Simulation summary

polar orthorhombic (Pca21) ZrO₂ with Pr on 6.25% of the cation sites and compensating vacancies on 1.56% of the O sites, stress-free, one quasi-random Zr30Pr2O63 cell by r²SCAN+rVV10 -> mean bond length of Pr 2.366 Å